HSE run on GdAlO3 (Imma), neutral O vacancy (5-fold site), 40-atom cell, from the pure elements (remark: doubtful: it includes the strain energy of another functional's geometry) finished: ΔEf = 6.6 eV
vdW-DF-cx run on MoCu₃Se₄ (No. 215), neutral selenium on the molybdenum site, cell size N_atoms = 32 finished: DOS near EF (about ±0.4 eV) = 0.631 states/eV per atom
SCAN+rVV10 run on B2 RuAl (Pm-3m) finished: DOS near EF (about ±0.4 eV) = 0.730 states/eV per atom
r2SCAN+D3(BJ) run on In₃AlAs₄ (No. 8), neutral indium on the arsenic site (site 4 of 8), supercell size: 48 atoms, reference: pure elements (remark: doubtful: it includes the strain energy of another functional's geometry) finished: ΔEf = 2.4 eV
PET-OMAD-S (machine-learned potential) run on Ir₂AuSi₂ (No. 139), (101) surface, 10.4 Å thick layer finished: surface energy per unit area = 2.1 J/m2
GGA-PBEsol run on GdAgSi (No. 189), (10-10) surface, 18.1 Å thick layer finished: surface energy per unit area = 1.6 J/m2
r²SCAN run on Ba₂CuO₄ (No. 139), cobalt substitutional on copper, sublattice concentration 1/5 finished: a = 4.013 Å, unit-cell edge length c = 12.91 Å, average nearest-neighbor distance at the 6-coordinate dopant site = 1.881 Å, change in average atomic volume = 0.187 %
OFR2 run on Au (remark: doubtful) finished: DOS near EF (about ±0.4 eV) = 0.356 states/eV per atom
r2SCAN+SOC run on Ba₅Ca (No. 38), (010) surface, 6.4 Å thick layer finished: work function φ = 2.4 eV
r²SCAN run on Sn4MgZnO6 (Pm) finished: cell volume per atom = 19 Å³ per atom
HSE run on Ta5W2 (R-3m), (0001) surface, 6.5 Å film finished: DOS near EF (about ±0.2 eV) = 0.965 states/eV per atom
HSEsol run on GdPt₂Si₂ (No. 129), (100) surface, 6.3 Å thick layer finished: work function φ = 4.4 eV
GGA-PBEsol run on Au₇AgSn₂Sb₂ (No. 12) finished: DOS near EF (about ±0.4 eV) = 0.380 states/eV per atom
r²SCAN run on BaScCuSe₃ (No. 63), arsenic substitutional on selenium (6-fold site), sublattice concentration 1/18 finished: a = 4.048 Å, cell parameter along the b axis = 13.98 Å, unit-cell edge length c = 10.25 Å, mean separation between the doped site and its nearest neighbour (NN) = 2.359 Å, change in average atomic volume = 0.077 %
WC run on CoSe₂, thin film exposing the (001) face, approx. thickness 10 Å, Te instead of the outermost Se finished: work function φ = 4.9 eV
r²SCAN run on ScAgSn (P-6m2), (11-20) surface, 11.7 Å film finished: DOS near EF (about ±0.2 eV) = 0.718 states/eV per atom
r²SCAN run on BaCF (No. 12), (010) surface, 6.5 Å thick layer finished: surface energy per unit area = 0.6 J/m2
HSE run on Ta₄CN (No. 12), (010) surface, 6.2 Å thick layer (remark: doubtful: it includes the strain energy of another functional's geometry) finished: surface energy per unit area = 3.5 J/m2
GGA-PBEsol run on Ca₃PtZn₃ (No. 2), silver substitutional on platinum, sublattice concentration 1/4 finished: DOS near EF (about ±0.4 eV) = 0.618 states/eV per atom
vdW-DF2 run on Hf₂Pd₉Bi (No. 123), neutral palladium vacancy (site 4 of 4), cell size N_atoms = 24 finished: DOS near EF (about ±0.4 eV) = 0.355 states/eV per atom
mBEEF run on SrMg5In2 (Immm) finished: DOS near EF (about ±0.4 eV) = 0.368 states/eV per atom
BEEF-vdW run on Rb₂NaRuF₆ (No. 225), (110) surface, 12.0 Å thick layer (remark: doubtful: it includes the strain energy of another functional's geometry) finished: surface energy per unit area = 0.5 J/m2
r2SCAN+SOC run on AuCu₂SiS₄ (No. 121), (100) surface, 5.4 Å thick layer finished: DOS near EF (about ±0.2 eV) = 0.854 states/eV per atom
optB88-vdW run on KCNS, thin film exposing the (010) face, approx. thickness 13 Å, Se instead of the outermost S finished: CBM depth below vacuum = 2.1 eV
HSE run on Mo₃S₂Se₄, freestanding sheet (remark: doubtful) finished: ionization energy = 5.7 eV
r²SCAN run on CaAu3Zn3 (P63/m), (0001) surface, 10.5 Å film finished: surface energy per unit area = 0.8 J/m2
HISS run on TlCrOsO₆ (No. 149), (11-20) surface, 5.1 Å thick layer finished: calculated band gap = 3.7 eV
r²SCAN run on V₅Al₄ (No. 139), tantalum substitutional on vanadium (next to 6 Al and 6 V), sublattice concentration 1/15 finished: a = 8.703 Å, unit-cell edge length c = 3.402 Å, average nearest-neighbor distance at the 12-coordinate dopant site = 2.761 Å, change in average atomic volume = 1.522 %
HSE run on PbSn₂S₂Se (No. 36) finished: calculated smallest direct gap = 1.224 eV
HSE12 run on ScBr₃ (No. 148) finished: calculated band gap = 4.6 eV [experiment: optical gap = 3.5 eV (p to d band edge, approximate, optical absorption)]
r²SCAN run on IrGe₂ (No. 12), neutral iridium on the germanium site (5-fold site), cell size N_atoms = 36 finished: DOS near EF (about ±0.4 eV) = 0.393 states/eV per atom
GGA-PBEsol run on Mn₅Fe₃Co₄Si₄ (No. 215) (remark: doubtful) finished: formation energy referenced to the F-43m phases of Mn₂CoSi and Fe₂CoSi = -21.31 meV per atom